{"compound": "KAgC2", "space_group": "P4/mmm", "system": "neutral K interstitial, 32-atom cell", "method": "r²SCAN", "largest displacement of a host atom [Å]": 1.492}
{"compound": "Pd6CuGa intermetallic", "space_group": "P4/mmm", "system": "neutral copper vacancy, 32-atom supercell", "method": "HISS", "D(E) averaged from about 0.4 eV below to about 0.4 eV above EF [states/eV per atom]": 0.632}